Within r2SCAN shifted to the HSE06 gap, Sr<sub>2</sub>Cu(BO<sub>3</sub>)<sub>2</sub> (space group P2<sub>1</sub>/c) is found to have a direct optical absorption onset E<sub>onset</sub> at 1 μm⁻¹ of 4.46 eV, a calculated optical absorption onset relative to E<sub>g</sub> of 0.70 eV, a direct optical absorption onset E<sub>onset</sub> at 10 μm⁻¹ of 4.59 eV, an α<sub>dir</sub>(589 nm) of 0.00 per μm and a maximum theoretical PV efficiency for a 0.5-micrometer-thick absorber (direct absorption only) of 0.0 %.